Simulation summary

- Cl-transfer step from adsorbed AlCl2 to the Mo(111) surface, AlCl2* → AlCl* + Cl*: harmonic transition-state theory on r²SCAN+rVV10//rev-vdW-DF2 (remark: the same calculation in rev-vdW-DF2 missed its lab check on barriers) log₁₀ of the forward rate constant kf (s⁻¹) at 200 °C 10.6, log₁₀ of the forward rate constant kf (s⁻¹) at 300 °C 10.9, log₁₀ of the forward rate constant kf (s⁻¹) at 400 °C 11.2, log10 of the reverse reaction rate per site in s⁻¹ at unit coverages and 300 °C 7.5